Simulation summary

Crystal	Symmetry	Case	Method	Remark	Result
ZrC	Fm-3m	Na migration by the interstitial mechanism	RPBE on r2SCAN geometries	not checked against measurements	migration barrier in all three dimensions 1.56 eV; transition-state solution energy of Na, highest saddle, vs. elemental bulk Na 9.08 eV
tungsten silicide	I4/mmm, tetragonal	vacancy-assisted Bi migration, replacing silicon, with a silicon-site vacancy as its partner	DFT (r2SCAN)	not checked against measurements; activation energies built on it missed their lab check	migration barrier within the (001) plane 1.19 eV; upper-bound activation energy for migration in three dimensions 2.19 eV; maximum saddle-point energy of the dopant-moving jumps, with the lowest dopant–vacancy pair as zero 0.59 eV
OsAl	Pm-3m, cubic	vacancy-assisted W migration, replacing aluminum, with an aluminum-site vacancy as its partner	DFT (r2SCAN)	not checked against measurements; activation energies built on it missed their lab check	migration barrier in all three dimensions 5.72 eV; maximum saddle-point energy of the dopant-moving jumps, with the lowest dopant–vacancy pair as zero 5.72 eV
ruthenium monosilicide	Pm-3m, cubic	vacancy-assisted Fe migration, replacing silicon, with a silicon-site vacancy as its partner	optB86b-vdW on r2SCAN geometries	not checked against measurements; activation energies built on it missed their lab check	migration barrier in all three dimensions 2.89 eV; maximum saddle-point energy of the dopant-moving jumps, with the lowest dopant–vacancy pair as zero 2.89 eV
TiSi	Pnma	Be migration by the vacancy mechanism, on Si's site, paired with a vacancy of Si, axes b < c < a	PBEsol on r2SCAN geometries	not checked against measurements; activation energies built on it missed their lab check	activation energy for migration in the [010] direction 2.71 eV; upper-bound activation energy for migration in three dimensions 3.26 eV; maximum saddle-point energy of the dopant-moving jumps, with the lowest dopant–vacancy pair as zero 1.40 eV
diffusion of the pair of substitutional Pd and a vacancy on Al sites along the Σ5 (210)[001] symmetric tilt grain boundary in L12 Al3Sc	-	-	RPBE	not checked against measurements	migration barrier Em, [001] direction 1.10 eV; migration barrier Em, [1-20] direction 1.79 eV; lowest-direction migration energy relative to bulk -0.11 eV; migration barrier in the easiest direction minus the bulk's, plus the segregation energy -1.65 eV
IrO2	P42/mnm	Co migration by the interstitial mechanism	optB86b-vdW on r2SCAN geometries	not checked against measurements	activation energy for migration in the [001] direction 0.37 eV; migration barrier in all three dimensions 2.36 eV; transition-state solution energy of Co, highest saddle, vs. elemental bulk Co 2.96 eV
IrAl	Pm-3m, cubic	vacancy-assisted Pt migration, replacing aluminum, with an aluminum-site vacancy as its partner	DFT (r2SCAN)	not checked against measurements; the ideal crystal is unstable in this method; an upper bound; activation energies built on it missed their lab check	migration barrier in all three dimensions 2.65 eV; maximum saddle-point energy of the dopant-moving jumps, with the lowest dopant–vacancy pair as zero 1.39 eV